DFT results

1. monoclinic InGaZnO4 (P2/m, monoclinic), F_i defect, Ga and Zn ordered in rows, charge +2, spin 3/2, about Cs symmetry, nucleus: O with 1 Ga at 1.90 Å and 2 Zn at 2.03 Å, with the most spin: HSE06 smallest-magnitude principal value of the ¹⁷O hyperfine tensor 15.3 MHz, ¹⁷O HFC principal value A_ii (second largest in magnitude) 15.4 MHz, ¹⁷O A-tensor eigenvalue of largest magnitude -84.0 MHz, core contribution to the ¹⁷O Fermi contact term 28.6 MHz
2. EtOH adsorbed on α-quartz SiO2(0001) with 9.7 geminal silanols per nm², coverage 0.70 per nm², intact: r2SCAN+rVV10 net atoms-in-molecules (Bader) charge on the adsorbate 0.04 e, ΔE_vac on adsorption -0.17 eV
3. adsorbed SiH3 on Ru(10-11): rev-vdW-DF2 (remark: this method missed its lab check; some starts fell apart, so it may be short-lived) ΔE_form (ref. SiH4(g) and H2(g)) -2.59 eV
4. gas-phase dissociative ionization e⁻ + SiH2(iPr) → SiH2 + iPr⁺ + 2 e⁻: PBE0-D3(BJ)//ωB97X-D3(BJ) (remark: not checked against measurements) thermochemical threshold at 0 K 9.92 eV